In the lab, CaSe (Fm-3m) shows a zone-centre LO phonon of 220 cm⁻¹. When rock salt calcium selenide (Fm-3m) is calculated with DFT-PBE, the NAC-corrected ω_max at Γ is 253 cm^-1 and the LO phonon frequency at Γ is 253 cm^-1.
When cubic Mg3Al2Si3O12 (Ia-3d) is calculated with PBE+D3, the NAC-corrected ω_max at Γ is 1037 cm^-1.
We ran revPBE on spinel zinc cobaltite and found that its NAC-corrected ω_max at Γ is 659 cm^-1.
When gahnite (zinc aluminate) is calculated with DFT (LDA), the NAC-corrected ω_max at Γ is 825 cm^-1.
As measured, MgS (Fm-3m) has a zone-centre LO phonon of 430 cm⁻¹ (NaCl type). When B1 magnesium sulphide is calculated with DFT (LDA), the NAC-corrected ω_max at Γ is 404 cm^-1 and the LO phonon frequency at Γ is 404 cm^-1.
When pyrochlore lanthanum hafnium oxide is calculated with DFT-HSE06, the NAC-corrected ω_max at Γ is 761 cm^-1.
When hübnerite (manganese(II) tungstate) is calculated with HSEsol, the NAC-corrected ω_max at Γ is 917 cm^-1.
When monoclinic lithium trivanadate (P21/m) is calculated with r2SCAN0, the NAC-corrected ω_max at Γ is 1140 cm^-1.
When delafossite LaCuO2 (R-3m) is calculated with DFT-PBEsol, the NAC-corrected ω_max at Γ is 695 cm^-1.
We ran r2SCAN+D3 on α-potassium hydrogen fluoride and found that its NAC-corrected ω_max at Γ is 1713 cm^-1.
When NiWO4 (P2/c) is calculated with B3LYP, the NAC-corrected ω_max at Γ is 895 cm^-1.
Experimentally, CdSe (P63mc) has a zone-centre LO phonon of 217 cm⁻¹ (wurtzite). We ran DFT-r2SCAN on cadmoselite (cadmium selenide) and found that its NAC-corrected ω_max at Γ is 203 cm^-1.
Measurements on ZnTe (F-43m) find a zone-centre LO phonon of 205 cm⁻¹ (zincblende, 300 K). When zinc blende ZnTe is calculated with HSE06+D3, the NAC-corrected ω_max at Γ is 217 cm^-1 and the LO phonon frequency at Γ is 217 cm^-1.
When rock salt lanthanum monosulfide is calculated with r2SCAN+D4 (remark: the same as without the splitting, since it is a metal in r²SCAN+D4), the NAC-corrected ω_max at Γ is 262 cm^-1.
As measured, EuS (Fm-3m) has a zone-centre LO phonon of 266.5 cm⁻¹ (cubic, IR measurement). When rock-salt EuS (Fm-3m) is calculated with DFT-PBE (remark: the same as without the splitting, since it is a metal in PBE), the NAC-corrected ω_max at Γ is 196 cm^-1.
We ran LAK on hcp Zn (P63/mmc) (remark: the same as without the splitting, since it has no polar mode) and found that its NAC-corrected ω_max at Γ is 172 cm^-1.
When chalcopyrite copper iron sulfide is calculated with PBE0, the NAC-corrected ω_max at Γ is 399 cm^-1.
We ran revPBE on orthorhombic antimony selenoiodide (Pnma) (remark: it relaxed far from the starting structure) and found that its NAC-corrected ω_max at Γ is 229 cm^-1.
When layered LiCoO2 (R-3m) is calculated with r2SCAN+U, the NAC-corrected ω_max at Γ is 713 cm^-1.
When V2AlC MAX phase (P63/mmc) is calculated with DFT-r2SCAN (remark: the same as without the splitting, since it is a metal in r²SCAN), the NAC-corrected ω_max at Γ is 700 cm^-1.
We ran revPBE on xenotime-type scandium orthophosphate and found that its NAC-corrected ω_max at Γ is 1136 cm^-1.
Experimentally, TlBr (Pm-3m) has a zone-centre LO phonon of 101 cm⁻¹ (infrared reflectivity oscillator fit). We ran DFT-PBEsol on CsCl-type TlBr (Pm-3m) and found that its NAC-corrected ω_max at Γ is 108 cm^-1 and its LO phonon frequency at Γ is 108 cm^-1.
When B1 chromium mononitride is calculated with HSE06+D3, the NAC-corrected ω_max at Γ is 721 cm^-1 and the LO phonon frequency at Γ is 721 cm^-1.
As measured, KCl (Fm-3m) has a zone-centre LO phonon of 27 meV. When sylvite (potassium chloride) is calculated with B3LYP, the NAC-corrected ω_max at Γ is 199 cm^-1 and the LO phonon frequency at Γ is 199 cm^-1.